{"formula": "AlIn2P3", "sg": "Imm2, orthorhombic", "xc": "DFT (PBEsol)", "frequency of the lowest Γ-point optical mode (negative values denote imaginary frequencies) [cm-1]": 66.75}